* Mg₂Y₃In (space group P4/mmm): PBEsol DOS within ~0.2 eV of EF 1.036 states/eV per atom, Hill shear modulus 28.79 GPa, aggregate Young's modulus Y (VRH) 72.65 GPa, C11 67.15 GPa, C12 42.26 GPa, C13 42.63 GPa
* VIr₃In₂(101) surface (space group P4/mmm), 5.6 Å thick film: vdW-DF-cx DOS within ~0.2 eV of EF 0.728 states/eV per atom
* CaNiRuGe2 (space group I-4m2), (100) surface, 6.0 Å film: r2SCAN+rVV10 DOS within ~0.2 eV of EF 0.624 states/eV per atom
* Mg₃Pd₂In(110) surface (space group P4/mmm), 6.6 Å thick film: vdW-DF3-opt1 DOS within ~0.2 eV of EF 0.299 states/eV per atom
* Ti6InSb2 (space group P-62m): PBEsol DOS within ~0.2 eV of EF 0.576 states/eV per atom
* MgScHf, (100) film, about 8 Å thick, with Ag for the outermost Mg: PBEsol DOS within ~0.2 eV of EF 1.396 states/eV per atom
* La₃Bi₂Se, (101̄0) surface slab, roughly 12 angstroms thick, using the ordered phase's crystallographic axes: HSE06 DOS within ~0.2 eV of EF 0.498 states/eV per atom
* BaMgCu(100) surface (space group P4/nmm), 10.8 Å thick film: r²SCAN DOS within ~0.2 eV of EF 0.777 states/eV per atom